Computed values

Task: estimate the DFT (r2SCAN) result for Zr$_{3}$Ti$_{3}$Ga$_{2}$Si [P$\bar{6}$2m, No. 189].
Answer: ΔE$_{f}$ -0.6 eV/atom

Task: estimate the r²SCAN shifted to the HSE06 gap result for Li2CuTaS4 [Pmn21].
Answer: long-wavelength refractive index 2.43, ε$_{inf}$ 5.90, index of refraction n for 589 nm light 2.68, zero-frequency electronic birefringence Δn(0) 0.212, birefringence at 589 nm 0.349 and reciprocal dispersive power 5.5